Compound, Case, Method, Remark, Result
amorphous SiO2 with 4.1 OH per nm², "C atom (in a molecule with no bond to the surface; bonded to 3 H and C) of intact adsorbed BuSH, coverage 0.69 per nm²", r2SCAN+rVV10, "one small patch, and a learned potential made the glass; the surface is metastable, as it has a lower form", bond distance R(C–H) 1.09 Å; C-C bond distance 1.52 Å; height above the topmost non-hydrogen atom of the adsorbate-free surface -1.6 Å
bare Mo(110), "C atom (bonded to H, 2 C and Hf; C-C 1.41 to 1.42 Å, C-Hf 2.53 Å; one of 5 alike) of intact adsorbed HfCp2Me2, coverage 0.89 per nm²", r2SCAN+rVV10, "partly dissociated, with a bond stretched by over 18%; at best metastable, as a reacted form is lower", bond distance R(C–H) 1.08 Å; height above the topmost non-hydrogen atom of the adsorbate-free surface 3.9 Å
"Si3N4(0001) (β phase, NH2: 6.0 nm⁻², NH: 6.0 nm⁻²)", "C atom (in CH5AlN; bonded to 3 H and Al) of the adsorbed product of the step N-AlMe2* + NH3 → N-AlMe(NH2)* + CH4 (earlier: AlMe3 monomer binds at N-H and loses Me as CH4), adsorption density 0.67 nm⁻²", r2SCAN+rVV10, the product may have lower forms, bond distance R(C–H) 1.10 Å; bond distance R(C–Al) 2.00 Å; height above the topmost non-hydrogen atom of the adsorbate-free surface 1.9 Å
Si(100)-(2×1) with the dangling bond of every dimer atom saturated by one Cl, "C atom (in C2H6In; bonded to 3 H and In; one of 2 alike) of reacted InMe3 (split into C2H6ClIn (with Cl from the slab, with no bond to the surface) and CH3 (on Si)), adsorption density 0.85 nm⁻²", r2SCAN+rVV10, other products may be lower, bond distance R(C–H) 1.09 Å; bond distance R(C–In) 2.14 Å; height above the topmost non-hydrogen atom of the adsorbate-free surface 3.3 Å
(2×2)-O_hcp/Ru(0001) at θ_O = 0.25, "C atom (bonded to 3 H and C; one of 3 alike) of intact adsorbed NEt3, adsorption density 0.99 nm⁻²", r2SCAN+rVV10, -, bond distance R(C–H) 1.09 Å; C-C bond distance 1.51 Å; height above the topmost non-hydrogen atom of the adsorbate-free surface 3.2 Å